At the LAK on r²SCAN geometries level, a Ga atom (bonded to 6 O; 3.11 Å from the defect) at an O vacancy with one H 3.6 Å away (charge -1; as H on metal; the missing O was bonded to 1 In and 2 Ga; the metals nearest to the vacant site are In at 1.5 Å, Ga at 1.7 Å, In at 2.5 Å, Ga at 3.0 Å and Ga at 3.3 Å) in indium gallium oxide (amorphous, 1 In per 2 Ga) (remark: such values missed their lab check; a learned potential made the glass; metals trap two of the electrons, and in HSE06 such forms are almost never as stable as charge +1) shows a ⁷¹Ga NMR quadrupolar coupling parameter C_Q of 18.8 MHz.
At the HSE06 on r²SCAN geometries level, a Ga atom (bonded to 4 O; to 5 O without the defect; 3.47 Å from the defect) at interstitial H (charge -1; as a hydroxyl; nearest metals Ga at 2.4 Å, Ga at 2.6 Å, Zn at 2.7 Å, Ga at 2.8 Å and In at 3.0 Å) in a-In–Ga–Zn–O with cation ratio In:Ga:Zn = 1:4:1 (remark: such values missed their lab check; a learned potential made the glass; it may ionize in a larger cell; metals trap two of the electrons, and in HSE06 such forms are almost never as stable as charge +1) shows a ⁷¹Ga NMR quadrupolar coupling parameter C_Q of 23.1 MHz.
At the LAK on r²SCAN geometries level, a Ga atom (bonded to 5 O; to 4 O without the defect; 3.51 Å from the defect) at an O vacancy (charge 0; the missing O was bonded to 1 In and 2 Ga; nearest metals In at 1.3 Å, Ga at 1.6 Å, In at 3.5 Å, Ga at 3.5 Å and Ga at 3.5 Å) in amorphous In-Ga oxide (In:Ga = 1:1) (remark: such values missed their lab check; a learned potential made the glass; includes a lasting rearrangement of the glass) shows a ⁷¹Ga NMR quadrupolar coupling parameter C_Q of -20.2 MHz.
According to LAK on r²SCAN geometries, a Ga atom (bonded to 4 O; 3.34 Å from the defect) at interstitial H (charge -1; as a hydroxyl; nearest metals Ga at 2.5 Å, Ga at 2.7 Å, Ga at 3.1 Å, Ga at 3.3 Å and Ga at 3.3 Å) in gallium zinc oxide (amorphous, 2 Ga per 1 Zn) (remark: such values missed their lab check; a learned potential made the glass; metals trap two of the electrons; includes a lasting rearrangement of the glass) has a ⁷¹Ga NMR quadrupolar coupling parameter C_Q of 14.1 MHz.
At the LAK on r²SCAN geometries level, a Ga atom (bonded to 4 O at 1.83 to 1.89 Å) (the 3rd highest in coupling of 3 such) in a-In–Ga–Zn–O with cation ratio In:Ga:Zn = 1:3:6 (pristine structure from quench run 5) (remark: such values missed their lab check; a learned potential made the glass; the sign means little, as η is near 1) shows a ⁷¹Ga NMR quadrupolar coupling parameter C_Q of -15.8 MHz.
At the r²SCAN level, a Ga atom (bonded to 4 O; 3.30 Å from the defect) at an O vacancy with one H 4.1 Å away (charge +1; as H on metal; the missing O was bonded to 2 Ga and 1 Zn; the metals nearest to the vacant site are Zn at 2.0 Å, Ga at 2.5 Å, Ga at 3.3 Å, In at 3.6 Å and In at 3.7 Å) in low-density amorphous structure of InGaZnO4 at 4.75 grams per cubic centimetre (remark: such values missed their lab check; a learned potential made the glass; includes a lasting rearrangement of the glass) shows a ⁷¹Ga NMR quadrupolar coupling parameter C_Q of 18.1 MHz and a quadrupole asymmetry parameter η of 0.82.
According to LAK on r²SCAN geometries, a Ga atom (bonded to 4 O; 3.21 Å from the defect) at an O vacancy holding two H (charge +2; as one H on metal and a hydroxyl; the missing O was bonded to 2 Ga and 1 Zn; nearest metals Ga at 1.8 Å, Zn at 2.2 Å, Ga at 2.9 Å, Zn at 3.1 Å and Ga at 3.2 Å) in gallium zinc oxide (amorphous, 1 Ga per 1 Zn) (remark: such values missed their lab check; a learned potential made the glass) has a ⁷¹Ga NMR quadrupolar coupling parameter C_Q of 13.8 MHz.
At the r²SCAN level, a Ga atom (bonded to 5 O; 3.74 Å from the defect) at an O vacancy with one H 2.3 Å away (charge -1; as H on metal; the missing O was bonded to 1 In, 2 Ga and 1 Zn; the metals nearest to the vacant site are Ga at 1.6 Å, In at 1.7 Å, Ga at 2.5 Å, Zn at 2.6 Å and In at 3.7 Å) in a-In–Ga–Zn–O with cation ratio In:Ga:Zn = 1:2:1 (remark: such values missed their lab check; a learned potential made the glass; metals trap two of the electrons, and in HSE06 such forms are almost never as stable as charge +1) shows a ⁷¹Ga NMR quadrupolar coupling parameter C_Q of 22.9 MHz and a quadrupole asymmetry parameter η of 0.40.
According to LAK on r²SCAN geometries, a Ga atom (bonded to 4 O at 1.78 to 1.86 Å) in indium gallium oxide (amorphous, 1 In per 5 Ga) (pristine structure from quench run 3) (remark: such values missed their lab check; a learned potential made the glass) has a ⁷¹Ga NMR quadrupolar coupling parameter C_Q of -16.7 MHz.
At the HSE06 on r²SCAN geometries level, a Ga atom (bonded to 4 O; 3.00 Å from the defect) at an O vacancy (charge +2; the missing O was bonded to 3 Ga; nearest metals Ga at 2.3 Å, Ga at 2.3 Å, Ga at 2.9 Å, Ga at 3.0 Å and Zn at 3.3 Å) in gallium zinc oxide (amorphous, 5 Ga per 1 Zn) (remark: such values missed their lab check; a learned potential made the glass; includes a lasting rearrangement of the glass) shows a ⁷¹Ga NMR quadrupolar coupling parameter C_Q of -16.7 MHz.
At the HSE06 on r²SCAN geometries level, a Ga atom (bonded to 4 O; 3.87 Å from the defect) at interstitial H (charge -1; as H on metal; nearest metals Ga at 1.6 Å, Ga at 1.9 Å, Ga at 2.9 Å, Ga at 3.0 Å and Ga at 3.4 Å) in amorphous Ga2O3 (remark: such values missed their lab check; a learned potential made the glass; usually not the lowest form at this charge; includes a lasting rearrangement of the glass) shows a ⁷¹Ga NMR quadrupolar coupling parameter C_Q of -14.8 MHz.
According to r²SCAN, a Ga atom (bonded to 4 O; 3.78 Å from the defect) at an O vacancy holding two H (charge +2; as one H on metal and a hydroxyl; the missing O was bonded to 1 In, 1 Ga and 1 Zn; nearest metals Zn at 1.9 Å, Ga at 1.9 Å, In at 2.3 Å, Ga at 3.3 Å and In at 3.7 Å) in a-In–Ga–Zn–O with cation ratio In:Ga:Zn = 3:2:1 (remark: such values missed their lab check; a learned potential made the glass) has a ⁷¹Ga NMR quadrupolar coupling parameter C_Q of 21.4 MHz and a quadrupole asymmetry parameter η of 0.53.
According to r²SCAN, a Ga atom (bonded to 4 O; 2.69 Å from the defect) at interstitial H (charge -1; as H on metal; nearest metals Zn at 1.7 Å, Ga at 1.8 Å, Ga at 2.7 Å, Zn at 2.8 Å and Zn at 3.0 Å) in amorphous Ga-Zn oxide (Ga:Zn = 1:2) (remark: such values missed their lab check; a learned potential made the glass; usually not the lowest form at this charge; includes a lasting rearrangement of the glass) has a ⁷¹Ga NMR quadrupolar coupling parameter C_Q of 17.0 MHz and a quadrupole asymmetry parameter η of 0.76.
At the LAK on r²SCAN geometries level, a Ga atom (bonded to 4 O; 3.58 Å from the defect) at an O vacancy (charge +2; the missing O was bonded to 2 Ga; nearest metals Ga at 1.6 Å, Ga at 2.7 Å, Zn at 2.8 Å, Ga at 3.1 Å and In at 3.5 Å) in a-In–Ga–Zn–O with cation ratio In:Ga:Zn = 1:3:2 (remark: such values missed their lab check; a learned potential made the glass; includes a lasting rearrangement of the glass) shows a ⁷¹Ga NMR quadrupolar coupling parameter C_Q of 24.5 MHz.
According to LAK on r²SCAN geometries, a Ga atom (with a share of the trapped electrons; neighbours O at 1.83, 1.86 and 1.91 Å; nearest metal In at 2.64 Å; 3.37 Å from the defect) at interstitial H (charge -1; as a hydroxyl; nearest metals In at 2.6 Å, In at 2.8 Å, In at 2.8 Å, In at 2.8 Å and Ga at 2.8 Å) in indium gallium oxide (amorphous, 2 In per 1 Ga) (remark: such values missed their lab check; a learned potential made the glass; metals trap two of the electrons, and in HSE06 such forms are almost never as stable as charge +1; includes a lasting rearrangement of the glass; the sign means little, as η is near 1) has a ⁷¹Ga NMR quadrupolar coupling parameter C_Q of 16.3 MHz and a quadrupole asymmetry parameter η of 0.92.
According to r²SCAN, a Ga atom (bonded to 4 O; 2.95 Å from the defect) at an O vacancy (charge +2; the missing O was bonded to 2 In and 2 Ga; nearest metals Ga at 2.2 Å, In at 2.4 Å, In at 2.5 Å, Ga at 3.0 Å and Ga at 3.3 Å) in amorphous In-Ga-Zn oxide (In:Ga:Zn = 2:3:1) (remark: such values missed their lab check; a learned potential made the glass) has a ⁷¹Ga NMR quadrupolar coupling parameter C_Q of 21.7 MHz and a quadrupole asymmetry parameter η of 0.57.